Crystal & Case & Functional & Energy relative to the unstrained cell [meV/atom] & Mean in-plane stress, positive in tension [GPa] \\
\hline
stannite-type Cu2GeSe4Zn & +2% biaxial strain in the (001) plane, other dimensions held & DFT-r2SCAN & 7.620 & 2.673 \\